- CdGa2Po4 (#82): r2SCAN+rVV10 hole mass (in the ab plane) 0.38 m_e, hole mass (along c) 0.46 m_e
- titanium vanadium oxide TiVO3 (#1): r2SCAN+U calculated band gap 0.6 eV